Within r2SCAN+rVV10, a surface Mo atom (bonded to 10 Mo, and to F and B of the adsorbate; 0.1 Å above the adsorbate-free surface's top heavy atom; one of 3 alike) beside intact adsorbed BF3 on pristine molybdenum (110) substrate (0.89 nm⁻² coverage) is found to have a shortest bond length Mo-Mo of 2.70 Å, a longest bond length Mo-Mo of 3.17 Å, a bond length Mo-F (to the adsorbate) of 2.34 Å and a bond length Mo-B (to the adsorbate) of 2.57 Å.